YCr2B6 (Immm) / PBEsol / formation energy: -0.6 eV atom⁻¹
YPS4 (P-1) / r2SCAN+rVV10 / shear modulus of elasticity: 12 GPa / Young modulus: 31 GPa